DFT results

vdW-DF-cx run on ordered Hf0.5Ti1.5Zn in P4mm, on the lattice of HfTi3Cu2 finished: near-Fermi-level density of states (DOS, window half-width ≈ 0.2 eV) = 0.956 states/eV per atom
r2SCAN+rVV10 run on ScCu4In in F-43m, +2.4% uniaxial strain along [001] finished: near-Fermi-level density of states (DOS, window half-width ≈ 0.2 eV) = 0.097 states/eV per atom, E(ε) − E(0) = 3.781 meV per atom, σ_uniaxial (tensile > 0) = 3.552 GPa
DFT-PBEsol run on dititanium nitride in R-3m, on the lattice of Hf2N finished: near-Fermi-level density of states (DOS, window half-width ≈ 0.2 eV) = 0.963 states/eV per atom, average electron speed at the Fermi level = 2.616 10⁵ m/s
DFT-PBEsol run on LaNiBi in P6_3/mmc, on the lattice of LaNiSb finished: near-Fermi-level density of states (DOS, window half-width ≈ 0.2 eV) = 0.537 states/eV per atom, largest local magnetic moment (spin contribution) = 0.000 Bohr magnetons
LDA (VWN) run on V2WIn in P4/mmm finished: near-Fermi-level density of states (DOS, window half-width ≈ 0.2 eV) = 0.995 states/eV per atom, average electron speed at the Fermi level = 2.302 10⁵ m/s
r2SCAN-L run on hafnium tin carbide in R3m finished: near-Fermi-level density of states (DOS, window half-width ≈ 0.2 eV) = 0.345 states/eV per atom, average electron speed at the Fermi level = 6.449 10⁵ m/s
DFT-HSE06 run on LaCo2Sn2B in P4/mmm, on the lattice of LaCo2Ga2B finished: near-Fermi-level density of states (DOS, window half-width ≈ 0.2 eV) = 0.235 states/eV per atom, spin polarisation near the Fermi level = -1.56 %, largest local magnetic moment (spin contribution) = 1.098 Bohr magnetons
DFT-PBEsol run on LaNiSb2 in P4/nmm, +0.5% biaxial strain in the (110) plane finished: near-Fermi-level density of states (DOS, window half-width ≈ 0.2 eV) = 0.674 states/eV per atom, E(ε) − E(0) = 0.493 meV per atom, mean in-plane stress σ_∥ (positive = tensile) = 0.642 GPa